| formula | space group | functional | computed band gap E<sub>g</sub> [eV] | expt. |
|---|---|---|---|---|
| LiMnPd<sub>14</sub>S<sub>16</sub> | No. 8 | HSE06 | 0.94 | - |
| silicon | No. 52 | r²SCAN | 0.81 | Si (α): band gap 1.1 eV |